- Al diffusion along the Σ19 (116)[1-10] symmetric tilt grain boundary in bcc Mo: RPBE (remark: the same calculation in r2SCAN missed its lab check) Al–V pair migration energy along [1$\bar{1}$0] (Mo sites) 1.32 eV, energy barrier for Al interstitial or interstitialcy migration along [1$\bar{1}$0] 1.17 eV